DFT results

We ran HSE06+D3 on GeAsS3Cl (P-3) and found that its ΔE_f is -0.42 eV/atom.
When Ca3Lu4O9 (C2/m) is calculated with r2SCAN meta-GGA, the ΔE_f is -3.58 eV/atom.